Simulation summary

DFT (r2SCAN) gives NbWNi6 (Pmm2) a magnetic moment per atom of 0.0 Bohr magnetons per atom.